DFT results

Calculations on a scandium dopant on an aluminum site neighboring an oxygen dopant on a nitrogen site in 2H-AlN (charge 0, spin 1/2, about C1 symmetry, nucleus: N with 4 Al at 1.87 to 1.90 Å, 3.57 Å from the atom with the most spin) with HSE yield a smallest-magnitude principal value of the ¹⁴N hyperfine tensor of 30.2 MHz, an intermediate-magnitude principal value of the ¹⁴N hyperfine tensor of 30.3 MHz, a largest-magnitude principal value of the ¹⁴N hyperfine tensor of 37.0 MHz and a core spin-polarisation contribution to the ¹⁴N Fermi contact term of -1.57 MHz.
With HSE, we obtain for a gallium vacancy neighboring an indium dopant on a gallium site in wurtzite GaN [P63mc, #186] (charge -2, spin 1/2, about Cs symmetry, nucleus: N with 3 Ga at 1.85 to 1.86 Å, 3.41 Å from the atom with the most spin, mean of 2 alike) a smallest-magnitude principal value of the ¹⁴N hyperfine tensor of 1.83 MHz, an intermediate-magnitude principal value of the ¹⁴N hyperfine tensor of 1.84 MHz, a largest-magnitude principal value of the ¹⁴N hyperfine tensor of 7.00 MHz and a core spin-polarisation contribution to the ¹⁴N Fermi contact term of -1.64 MHz.
Calculations on C on N's site next to Si on B's site in h-BN [P63/mmc] (at the measured lattice, charge +1, spin 1/2, about Cs symmetry, nucleus: N with 3 B at 1.44 to 1.46 Å, 2.57 Å from the atom with the most spin, mean of 2 alike) with HSE yield a smallest-magnitude principal value of the ¹⁴N hyperfine tensor of -0.08 MHz, an intermediate-magnitude principal value of the ¹⁴N hyperfine tensor of -0.60 MHz, a largest-magnitude principal value of the ¹⁴N hyperfine tensor of 3.24 MHz and a core spin-polarisation contribution to the ¹⁴N Fermi contact term of -1.23 MHz.
With HSE, we obtain for a silver dopant on a silicon site in β-Si3N4 (charge -2, spin 1/2, about Cs symmetry, nucleus: N with 2 Si at 1.65 Å and 1 Ag at 2.05 Å, 2.05 Å from the atom with the most spin) a smallest-magnitude principal value of the ¹⁴N hyperfine tensor of 14.8 MHz, an intermediate-magnitude principal value of the ¹⁴N hyperfine tensor of 15.2 MHz, a largest-magnitude principal value of the ¹⁴N hyperfine tensor of 29.5 MHz and a core spin-polarisation contribution to the ¹⁴N Fermi contact term of -4.40 MHz.